Q: What does r2SCAN+rVV10 give for Na2ScInI6 (R3)?
A: The average partial charge on sodium by Bader partitioning is 0.87 e, the average partial charge on scandium by Bader partitioning is 1.81 e, the average partial charge on indium by Bader partitioning is 0.65 e and the average partial charge on iodine by Bader partitioning is -0.70 e.

Task: estimate the DFT-r2SCAN result for Ca2Ge7O16 (P-4b2).
Answer: ΔE(VB1–VB2) 0.00 eV